## MnHgSe2 (space group R3m)
GGA-PBE results
remark: not the ground state
largest on-site spin moment: 4.215 Bohr magnetons

## NbO4V (space group P-42_1m, tetragonal), at the lattice parameters of TaNbO4
LAK results
largest on-site spin moment: 1.792 Bohr magnetons